Compound; Case; Method; Remark; Result
monoclinic gallium oxide; Os-on-Ga substitution, on the Ga site with 6 O neighbours at a mean 2.00 Å, net spin 3 μB at charge +2 and 2 μB at charge +1; HISS; such values missed their lab check; "reorganisation energy λ for q = +2, starting at the q = +1 equilibrium geometry 0.94 eV; Huang–Rhys factor S for relaxation in charge state +2 from the geometry of charge state +1 17; effective vibrational quantum ħΩ at charge +2 along the generalized coordinate Q between charge states +2 and +1 48 meV; reorganisation energy λ for q = +1, starting at the q = +2 equilibrium geometry 0.97 eV; Huang–Rhys factor S for relaxation in charge state +1 from the geometry of charge state +2 17; effective vibrational quantum ħΩ at charge +1 along the generalized coordinate Q between charge states +2 and +1 49 meV"
diamond(100)-(2×1), with one H on each dimer atom, after replacing 11.9 H per nm² by F; 1.01 nm² cell; r2SCAN+rVV10; -; "mean QTAIM (Bader) atomic charge in the starting surface, surface C subsequently bonded to 1 added F 0.01 e; q_C from Bader analysis, averaged over surface C with 1 bonded added F, after modification 0.62 e; mean interatomic distance, prior to modification, along the C–C back bonds that stay intact, for surface C binding 1 added F 1.566 Å; mean C–C back-bond length after modification, intact back bonds of surface C bonded to 1 added F 1.564 Å"